crystal; symmetry; case; theory; result
B2LaRh3; P6/mmm, no. 191; (10-11) slab; PET-MAD; "MLIP molecular adsorption energy of N2 (MLIP-relaxed structures) -1.19 eV; MLIP energy of adjacent coadsorbed N2 fragments (MLIP-relaxed structures) -2.56 eV"
OsSiY; P-62m, no. 189; (11-21) slab; PET-MAD; MLIP molecular adsorption energy of N2 (MLIP-relaxed structures) -1.35 eV